Computed values

BaSb2P [C2/m, No. 12], K-on-Ba substitution (K_Ba), sublattice concentration 1/8; HSE06 hybrid DFT; calculated largest energy gap near the Fermi level 0.278 eV; calculated HOMO-LUMO gap 0.000 eV
SrRhPF [P4/nmm, No. 129], Ir-on-Rh substitution (Ir_Rh), sublattice concentration 1/8; r2SCAN meta-GGA; near-Fermi-level density of states (DOS, window half-width ≈ 0.4 eV) 0.431 states/eV per atom
BaScP [P4/nmm], (101) surface, 7.8 Å film; r²SCAN+SOC (remark: doubtful: it includes the strain energy of another functional's geometry); surface energy per unit area 0.89 J/m2
Ca2Pd2Cu, (100) film, about 7 Å thick (on the ordered crystal's own axes), with Mg for the outermost Ca; r2SCAN meta-GGA; work function Φ 4.07 eV
V2Ir3Al [P4/mmm, No. 123], Zn-on-Al substitution (Zn_Al), sublattice concentration 1/4; r2SCAN meta-GGA; substitution energy 1.36 eV
Fe8Si [I4/mmm], (101) surface, 9.3 Å film; DFT-LDA; work function Φ 4.61 eV
SrPdSi3(100) surface [I4mm, No. 107], 10.7 Å thick layer; optPBE-vdW (remark: doubtful: it includes the strain energy of another functional's geometry); surface energy per unit area 0.90 J/m2
NaBa3RuO6 [R-3c, No. 167]; HSE06 hybrid DFT (remark: not the ground state); calculated largest energy gap near the Fermi level 2.490 eV; calculated HOMO-LUMO gap 2.490 eV; largest atomic spin magnetic moment 1.853 μB
HfRh6Ga [P4/mmm, No. 123], neutral Rh-on-Hf antisite (Rh_Hf), 32-atom supercell, referenced to the pure elements; DFT (PBEsol); E_form 3.05 eV
Hf2ZnC(11-20) surface [R-3m, No. 166], 9.7 Å thick layer; r2SCAN meta-GGA; work function Φ 3.29 eV
Y4SnPTe2 [P2/m, No. 10], neutral P-on-Te antisite (P_Te) (site 2 of 2), 32-atom supercell; DFT (PBEsol); near-Fermi-level density of states (DOS, window half-width ≈ 0.4 eV) 0.313 states/eV per atom
Cu3Ag4AuAl [Cm, No. 8]; EAM (force field); V/N 15.5 Å3/atom
hexagonal InGaO3 [P6_3/mmc, No. 194], Ru-on-Ga substitution (Ru_Ga), sublattice concentration 1/6; DFT (PBEsol); total magnetic moment per cell 3.062 μB; largest atomic spin magnetic moment 1.818 μB
AgGeTaO5 [C2/c, No. 15], Pt-on-Ag substitution (Pt_Ag), sublattice concentration 1/4; AM05; total magnetic moment per cell 1 μB; largest atomic spin magnetic moment 0.714 μB
1T-NbTe2 [P-3m1], Zr substituting for Nb, 1 in 9; rVV10; substitution energy -1.38 eV
Li2TeCl6 [P-31m, No. 162], nanosheet, 1 ML; HISS+SOC; ionization potential (IP) 8.16 eV